Relaxed structures from a DFT study of AlH2(iPr-amd) adsorbed on Al/Cu-terminated θ-CuAl2(101)

They can include metastable forms and reference structures, such as a clean host or a free molecule. Learned potentials proposed many of the starting structures, and made any amorphous part.

A slab (Al65C8Cu32H19N2), relaxed in rev-vdW-DF2 with the first 40 atoms held:
126
Lattice="14.366 0 0 -5.9777 13.0633 0 0 0 25" pbc="T T F"
Al 4.841 0.175 6
Al 9.481 1.808 6
Al -0.245 3.441 6
Al 4.395 5.074 6
Al 9.035 6.707 6
Al -0.691 8.339 6
Al 3.949 9.972 6
Al 8.589 11.605 6
Cu 0.677 1.055 6.348
Cu 5.317 2.688 6.348
Cu 9.958 4.321 6.348
Cu 0.232 5.954 6.348
Cu 4.872 7.587 6.348
Cu 9.512 9.22 6.348
Cu -0.214 10.852 6.348
Cu 4.426 12.485 6.348
Al 12.49 0.901 6.696
Al 2.764 2.534 6.696
Al 7.404 4.167 6.696
Al -2.322 5.8 6.696
Al 2.318 7.433 6.696
Al 6.958 9.066 6.696
Al -2.768 10.699 6.696
Al 1.872 12.332 6.696
Al 7.045 1.556 7.896
Al 11.685 3.189 7.896
Al 1.959 4.822 7.896
Al 6.599 6.455 7.896
Al -3.127 8.088 7.896
Al 1.513 9.721 7.896
Al 6.153 11.353 7.896
Al -3.573 12.986 7.896
Cu 4.492 1.402 8.244
Cu 9.132 3.035 8.244
Cu -0.594 4.668 8.244
Cu 4.046 6.301 8.244
Cu 8.686 7.934 8.244
Cu -1.04 9.567 8.244
Cu 3.6 11.2 8.244
Cu 8.24 12.833 8.244
Al 10.017 0.64 8.578
Al 0.303 2.278 8.59
Al 4.953 3.911 8.576
Al 9.58 5.533 8.596
Al -0.149 7.187 8.577
Al 4.503 8.804 8.587
Al 9.132 10.444 8.584
Al -0.568 12.085 8.579
Al 12.465 0.83 9.726
Al -2.349 5.78 9.74
Al 2.299 7.388 9.746
Al -2.783 10.697 9.691
Al 2.75 2.483 9.76
Al 7.375 4.11 9.765
Al 6.933 9.005 9.771
Al 1.858 12.284 9.769
Cu 3.195 4.99 10.134
Cu 7.814 6.624 10.144
Cu 2.738 9.889 10.141
Cu 7.381 11.513 10.145
Cu 3.645 0.097 10.152
Cu 8.277 1.735 10.159
Cu -1.45 3.388 10.183
Cu -1.913 8.272 10.169
Al 5.723 1.516 10.495
Al 10.368 3.156 10.51
Al 0.663 4.768 10.499
Al 5.271 6.422 10.506
Al 9.899 8.059 10.474
Al 0.178 9.702 10.517
Al 4.832 11.29 10.504
Al -4.885 12.935 10.493
Al -0.161 7.089 11.543
Al 9.969 0.552 11.597
Al 0.264 2.194 11.608
Al 4.867 3.845 11.646
Al 9.512 5.476 11.598
Al 4.423 8.737 11.656
Al 9.056 10.388 11.656
Al -0.66 12.008 11.664
Cu 7.431 0.342 12.04
Cu 12.099 1.91 11.953
Cu 2.357 3.618 12.034
Cu 6.984 5.237 12.038
Cu 1.905 8.51 12.026
Cu 6.535 10.123 12.041
Cu -3.202 11.821 12.038
Cu -2.741 6.893 12.079
Al -2.766 9.484 12.211
Al 7.323 2.832 12.348
Al 2.376 6.129 12.316
Al 1.872 11.015 12.34
Al 6.494 12.61 12.349
Al 2.779 1.235 12.352
Al 12.08 4.456 12.358
Al 6.939 7.731 12.361
H -2.893 7.997 13.361
H 10.047 2.942 13.72
H -0.375 8.706 14.082
H 0.865 4.388 14.335
Al 11.384 6.331 14.416
N 12.156 4.459 14.487
C 10.171 3.03 14.811
H 12.215 2.363 14.853
C -1.035 5.016 15.018
C 11.63 3.24 15.194
H 9.546 3.865 15.167
C 0.209 4.228 15.22
N -1.172 6.312 15.162
H 0.853 6.882 15.229
C -0.396 8.633 15.18
H 9.796 2.098 15.258
H 0.003 3.152 15.272
H 10.184 6.619 15.414
H -1.378 8.978 15.543
C -0.115 7.211 15.649
H 0.373 9.317 15.566
H 0.774 4.546 16.105
C 11.746 3.39 16.712
H -1.58 3.478 17.056
H 11.189 4.276 17.053
H 11.309 2.507 17.199
C -0.067 7.145 17.18
H 0.123 6.126 17.546
H -1.025 7.487 17.602
H 0.731 7.8 17.556

A slab (Al65C8Cu32H19N2), relaxed in rev-vdW-DF2 with the first 40 atoms held:
126
Lattice="14.366 0 0 -5.9777 13.0633 0 0 0 25" pbc="T T F"
Al 4.841 0.175 6
Al 9.481 1.808 6
Al -0.245 3.441 6
Al 4.395 5.074 6
Al 9.035 6.707 6
Al -0.691 8.339 6
Al 3.949 9.972 6
Al 8.589 11.605 6
Cu 0.677 1.055 6.348
Cu 5.317 2.688 6.348
Cu 9.958 4.321 6.348
Cu 0.232 5.954 6.348
Cu 4.872 7.587 6.348
Cu 9.512 9.22 6.348
Cu -0.214 10.852 6.348
Cu 4.426 12.485 6.348
Al 12.49 0.901 6.696
Al 2.764 2.534 6.696
Al 7.404 4.167 6.696
Al -2.322 5.8 6.696
Al 2.318 7.433 6.696
Al 6.958 9.066 6.696
Al -2.768 10.699 6.696
Al 1.872 12.332 6.696
Al 7.045 1.556 7.896
Al 11.685 3.189 7.896
Al 1.959 4.822 7.896
Al 6.599 6.455 7.896
Al -3.127 8.088 7.896
Al 1.513 9.721 7.896
Al 6.153 11.353 7.896
Al -3.573 12.986 7.896
Cu 4.492 1.402 8.244
Cu 9.132 3.035 8.244
Cu -0.594 4.668 8.244
Cu 4.046 6.301 8.244
Cu 8.686 7.934 8.244
Cu -1.04 9.567 8.244
Cu 3.6 11.2 8.244
Cu 8.24 12.833 8.244
Al 10.034 0.644 8.587
Al 0.315 2.268 8.611
Al 4.963 3.92 8.577
Al 9.577 5.54 8.589
Al -0.155 7.186 8.582
Al 4.506 8.807 8.58
Al 9.115 10.432 8.579
Al -0.577 12.091 8.583
Al 2.765 2.521 9.73
Al 2.299 7.379 9.747
Al -2.794 10.651 9.675
Al 12.467 0.848 9.767
Al 7.382 4.115 9.773
Al -2.345 5.745 9.752
Al 6.927 9.007 9.777
Al 1.855 12.286 9.756
Cu 8.268 1.728 10.147
Cu -1.454 3.355 10.147
Cu 3.2 5 10.145
Cu 2.743 9.892 10.138
Cu 7.364 11.533 10.148
Cu 3.635 0.136 10.163
Cu 7.82 6.623 10.153
Cu -1.905 8.299 10.216
Al 5.717 1.531 10.524
Al 10.356 3.153 10.511
Al 0.66 4.759 10.48
Al 5.272 6.42 10.506
Al 9.905 8.026 10.517
Al 0.192 9.712 10.512
Al 4.817 11.32 10.498
Al -4.898 12.968 10.502
Al -0.188 7.074 11.573
Al 4.427 8.751 11.644
Al 9.062 10.385 11.554
Al 9.94 0.582 11.652
Al 0.249 2.234 11.657
Al 4.866 3.848 11.669
Al 9.509 5.47 11.654
Al -0.667 12.02 11.679
Cu -3.156 11.708 11.875
Cu 7.42 0.348 12.039
Cu 12.068 1.974 12.033
Cu 2.351 3.608 12.015
Cu 6.978 5.238 12.045
Cu -2.74 6.855 12.004
Cu 1.911 8.499 12.01
Cu 6.539 10.14 12.048
Al 12.045 4.477 12.345
Al 2.309 6.105 12.344
Al 6.908 7.734 12.348
Al 1.887 11.024 12.326
Al 6.419 12.626 12.337
Al 2.785 1.225 12.376
Al 7.39 2.846 12.359
Al -2.916 9.36 12.476
H -0.428 8.842 13.713
H 2.969 0.663 13.962
H 0.274 0.2 14.075
Al -2.599 11.802 14.232
N -2.829 9.672 14.5
H 8.486 8.942 14.73
C -0.517 8.926 14.808
H -2.264 7.691 15.065
H -0.144 9.921 15.097
C -4.061 9.97 15.09
C 0.296 0.199 15.176
H 0.141 8.161 15.245
N -4.257 11.263 15.162
H -1.384 12.205 15.183
C -1.951 8.732 15.28
H 9.769 7.916 15.412
H 8.021 11.23 15.417
H 13.707 0.612 15.53
H 1.109 0.866 15.502
C 9.317 8.914 15.463
C 8.882 11.855 15.72
H 8.879 9.073 16.457
C -2.038 8.997 16.784
H -1.785 10.047 17.002
H -3.031 8.781 17.201
C -5.377 11.883 17.25
H -1.313 8.358 17.308
H -4.521 12.505 17.552
H 9.126 10.881 17.678
H 8.075 12.319 17.678

A slab (Al65C8Cu32H19N2), relaxed in rev-vdW-DF2 with the first 40 atoms held:
126
Lattice="14.366 0 0 -5.9777 13.0633 0 0 0 25" pbc="T T F"
Al 4.841 0.175 6
Al 9.481 1.808 6
Al -0.245 3.441 6
Al 4.395 5.074 6
Al 9.035 6.707 6
Al -0.691 8.339 6
Al 3.949 9.972 6
Al 8.589 11.605 6
Cu 0.677 1.055 6.348
Cu 5.317 2.688 6.348
Cu 9.958 4.321 6.348
Cu 0.232 5.954 6.348
Cu 4.872 7.587 6.348
Cu 9.512 9.22 6.348
Cu -0.214 10.852 6.348
Cu 4.426 12.485 6.348
Al 12.49 0.901 6.696
Al 2.764 2.534 6.696
Al 7.404 4.167 6.696
Al -2.322 5.8 6.696
Al 2.318 7.433 6.696
Al 6.958 9.066 6.696
Al -2.768 10.699 6.696
Al 1.872 12.332 6.696
Al 7.045 1.556 7.896
Al 11.685 3.189 7.896
Al 1.959 4.822 7.896
Al 6.599 6.455 7.896
Al -3.127 8.088 7.896
Al 1.513 9.721 7.896
Al 6.153 11.353 7.896
Al -3.573 12.986 7.896
Cu 4.492 1.402 8.244
Cu 9.132 3.035 8.244
Cu -0.594 4.668 8.244
Cu 4.046 6.301 8.244
Cu 8.686 7.934 8.244
Cu -1.04 9.567 8.244
Cu 3.6 11.2 8.244
Cu 8.24 12.833 8.244
Al 10.026 0.647 8.583
Al 0.323 2.287 8.578
Al 4.932 3.906 8.581
Al 9.569 5.551 8.586
Al -0.13 7.176 8.577
Al 4.507 8.799 8.6
Al 9.136 10.455 8.581
Al -0.586 12.07 8.586
Al 12.472 0.89 9.692
Al 7.381 4.103 9.734
Al -2.339 5.745 9.744
Al 6.939 9.05 9.749
Al 2.746 2.483 9.773
Al 2.292 7.374 9.767
Al -2.787 10.655 9.752
Al 1.847 12.272 9.765
Cu 3.629 0.094 10.145
Cu 8.271 1.714 10.142
Cu -1.44 3.359 10.148
Cu -1.89 8.258 10.13
Cu 2.731 9.892 10.143
Cu 3.184 4.991 10.155
Cu 7.821 6.676 10.215
Cu 7.38 11.533 10.173
Al 5.72 1.508 10.505
Al 10.383 3.114 10.479
Al 0.633 4.777 10.498
Al 5.272 6.389 10.498
Al 9.937 8.064 10.501
Al 0.182 9.683 10.494
Al 4.836 11.316 10.482
Al -4.904 12.96 10.518
Al 9.55 5.439 11.547
Al 9.96 0.579 11.64
Al 4.868 3.824 11.633
Al -0.213 7.114 11.639
Al 4.428 8.748 11.565
Al 9.115 10.372 11.622
Al -0.672 12.006 11.647
Al 0.23 2.207 11.66
Cu 7.427 0.328 12.033
Cu 12.059 2.016 12.034
Cu 2.338 3.603 12.046
Cu 6.997 5.177 11.967
Cu -2.72 6.873 12.004
Cu 1.903 8.503 12.042
Cu -3.179 11.779 12.036
Cu 6.585 10.158 12.106
Al 6.55 12.751 12.224
Al 7.39 2.814 12.349
Al 12.048 4.494 12.342
Al 2.248 6.094 12.333
Al -2.713 9.392 12.323
Al 1.791 10.988 12.332
Al 2.747 1.212 12.355
Al 6.839 7.698 12.383
H 6.373 11.283 13.362
H 9.376 7.297 13.71
H 4.089 11.293 14.25
Al 6.978 9.701 14.445
N 6.888 7.687 14.52
H 5.092 5.74 14.723
H 7.641 5.708 14.717
C 9.248 7.147 14.795
H 3.688 6.839 14.882
H 3.186 9.071 14.948
C 5.592 7.795 15.038
H 9.977 6.384 15.102
C 7.833 6.71 15.149
N 5.275 9.062 15.179
C 4.702 6.618 15.256
H 9.5 8.095 15.297
C 3.913 11.067 15.313
H 7.966 10.398 15.473
C 3.954 9.567 15.575
H 2.931 11.479 15.585
H 4.683 11.585 15.909
H 4.611 6.369 16.324
C 7.676 6.657 16.669
H 6.713 6.239 16.988
H 8.466 6.019 17.09
H 7.787 7.663 17.105
C 3.68 9.266 17.052
H 3.665 8.19 17.265
H 2.701 9.678 17.334
H 4.448 9.736 17.684

A slab (Al65C8Cu32H19N2), relaxed in rev-vdW-DF2 with the first 40 atoms held:
126
Lattice="14.366 0 0 -5.9777 13.0633 0 0 0 25" pbc="T T F"
Al 4.841 0.175 6
Al 9.481 1.808 6
Al -0.245 3.441 6
Al 4.395 5.074 6
Al 9.035 6.707 6
Al -0.691 8.339 6
Al 3.949 9.972 6
Al 8.589 11.605 6
Cu 0.677 1.055 6.348
Cu 5.317 2.688 6.348
Cu 9.958 4.321 6.348
Cu 0.232 5.954 6.348
Cu 4.872 7.587 6.348
Cu 9.512 9.22 6.348
Cu -0.214 10.852 6.348
Cu 4.426 12.485 6.348
Al 12.49 0.901 6.696
Al 2.764 2.534 6.696
Al 7.404 4.167 6.696
Al -2.322 5.8 6.696
Al 2.318 7.433 6.696
Al 6.958 9.066 6.696
Al -2.768 10.699 6.696
Al 1.872 12.332 6.696
Al 7.045 1.556 7.896
Al 11.685 3.189 7.896
Al 1.959 4.822 7.896
Al 6.599 6.455 7.896
Al -3.127 8.088 7.896
Al 1.513 9.721 7.896
Al 6.153 11.353 7.896
Al -3.573 12.986 7.896
Cu 4.492 1.402 8.244
Cu 9.132 3.035 8.244
Cu -0.594 4.668 8.244
Cu 4.046 6.301 8.244
Cu 8.686 7.934 8.244
Cu -1.04 9.567 8.244
Cu 3.6 11.2 8.244
Cu 8.24 12.833 8.244
Al 10.033 0.649 8.593
Al 0.309 2.277 8.588
Al 4.934 3.911 8.586
Al 9.579 5.538 8.581
Al -0.143 7.185 8.583
Al 4.509 8.809 8.585
Al 9.154 10.429 8.622
Al -0.575 12.082 8.583
Al 2.295 7.395 9.736
Al 12.473 0.857 9.776
Al 2.742 2.484 9.756
Al 7.369 4.112 9.758
Al -2.358 5.766 9.77
Al 6.934 9.024 9.755
Al -2.761 10.656 9.76
Al 1.851 12.284 9.765
Cu 3.638 0.098 10.144
Cu 8.264 1.729 10.148
Cu 3.159 4.999 10.133
Cu 7.803 6.631 10.135
Cu 2.751 9.905 10.142
Cu -1.446 3.377 10.151
Cu -1.861 8.263 10.225
Cu 7.387 11.534 10.154
Al 5.712 1.531 10.512
Al 10.361 3.129 10.49
Al 5.253 6.431 10.501
Al 9.9 8.067 10.512
Al 0.2 9.662 10.545
Al 4.836 11.334 10.51
Al -4.886 12.96 10.5
Al 0.569 4.91 10.601
Al 0.245 2.226 11.625
Al 9.477 5.446 11.567
Al 4.454 8.764 11.647
Al 9.956 0.582 11.664
Al 4.858 3.858 11.652
Al 9.106 10.392 11.666
Al -0.66 12.01 11.661
Al -0.235 7.189 11.917
Cu 7.424 0.357 12.038
Cu 12.07 1.988 12.046
Cu 2.338 3.623 12.017
Cu 6.959 5.247 12.025
Cu -2.845 6.856 12.018
Cu 1.968 8.535 12.032
Cu 6.56 10.153 12.038
Cu -3.182 11.785 12.021
Al 2.761 1.226 12.349
Al 11.983 4.48 12.341
Al 2.441 6.158 12.298
Al 6.934 7.748 12.327
Al 1.882 11.033 12.346
Al 7.394 2.861 12.352
Al -2.674 9.415 12.409
Al 6.514 12.658 12.356
H -0.331 7.657 13.575
H -1.995 9.191 14.024
Al -1.95 7.414 14.229
H 0.354 4.687 14.295
H 9.328 8.771 14.315
H 8.846 6.254 14.649
H 1.358 6.933 15.203
C 0.157 4.402 15.342
H -0.715 3.73 15.352
C 9.303 8.894 15.411
H 1.034 3.843 15.702
N -1.26 6.373 15.717
C 8.825 6.434 15.735
N -3.239 7.32 15.712
H 8.271 9.15 15.69
H -4.405 9.734 15.676
H 7.785 6.649 16.024
C 9.749 7.603 16.091
H 9.138 5.505 16.234
C -0.091 5.646 16.197
C 1.131 6.57 16.218
C -2.402 6.534 16.396
H 2.015 6.035 16.594
H 0.95 7.445 16.858
H -0.284 5.314 17.233
H 9.706 7.769 17.185
H 11.693 4.812 17.641
C -2.686 5.909 17.729
H 10.704 6.215 18.119
H -1.912 6.191 18.457
